[DFT-PBEsol] SrPbZrVO6 (space group #216): average volume per atom = 12.6 Å^3/atom